Simulation summary

| formula | method | remark | segregation energy from the energetically most favorable site in bulk rhodium (negative if exothermic) [eV] |
|---|---|---|---|
| grain boundary diffusion of Pt along the Σ5 (310)[001] symmetric tilt grain boundary in fcc Rh | DFT-PBEsol | the same calculation in r2SCAN missed its lab check | -0.19 |